DFT results

Compound, Case, Functional, Remark, "Rice-Wang embrittlement energy per solute atom, signed negative for embrittlers and positive for cohesion enhancers, solute at its lowest-energy site on either fracture surface [eV]"
Rh (fcc) sigma-9 (114)[11̄0] symmetric tilt boundary containing Co, one segregated atom for every 1.23 nm² of boundary, RPBE, only its sign in r2SCAN was checked against measurements; the fracture surfaces are metastable, -0.10
Mg on the Al site at the (101)[010] symmetric tilt grain boundary in θ-CuAl₂, one segregated atom for every 0.92 nm² of boundary, RPBE, not checked against measurements; a lower structure of the clean boundary exists, -0.02